* α-cristobalite SiO₂(101) at a hydroxyl coverage of 4.9 nm⁻² (one OH per silanol Si), reaction O-InEt2* + NH3 → O-InEt(NH2)* + C2H6 (co-reactant's ligand exchange; following O-H* + InEt3 → O-InEt2* + C2H6; the grafted In is bonded to one O and one OH of the surface), 1.63 nm² cell: RPBE//r2SCAN+rVV10 (remark: not checked against measurements; includes a rearrangement of the surface) adsorption energy prior to reaction (negative values indicate binding) -0.62 eV